Simulation summary

When the reaction Ru(dmpd)2* + H* → Ru(dmpd)* + Hdmpd* on Ru(0001) precovered with 5.0 H per nm² (1.59 nm² cell, Hdmpd: 2,4-dimethyl-1,3-pentadiene, dmpd: 2,4-dimethylpentadienyl) is calculated with RPBE//rev-vdW-DF2 (remark: the search may have missed a lower arrangement of the layer; only an estimate, as no saddle converged), the activation barrier from reactants adsorbed at infinite separation is 0.87 eV.
When the reaction Mo(CH₂CHCH₂)₄* + H* → Mo(CH₂CHCH₂)₃* + CH₃CHCH₂* on Mo(110) precovered with 11.4 H per nm² (1.75 nm² cell) is calculated with optB88-vdW//rev-vdW-DF2 (remark: the same calculation in rev-vdW-DF2 missed its lab check on clean surfaces' barriers; the barrier may be too high, as the path starts above the reactants' lowest state; an earlier saddle may be higher), the activation barrier from reactants adsorbed at infinite separation is 2.13 eV.
When the reaction CH3CCH* + O* → CH2CCH* + OH* on Ir(100) is calculated with optB88-vdW//rev-vdW-DF2 (remark: the same calculation in rev-vdW-DF2 missed its lab check), the activation barrier from reactants adsorbed at infinite separation is 1.15 eV.
When the reaction Rh(C2H4)2(acac)* + O* → Rh(CH3C(O)CHC(CH2)O)(C2H4)2* + OH* on Rh(100) (acac: acetylacetonate) is calculated with r²SCAN+rVV10//rev-vdW-DF2 (remark: the same calculation in rev-vdW-DF2 missed its lab check), the activation barrier from reactants adsorbed at infinite separation is 0.98 eV.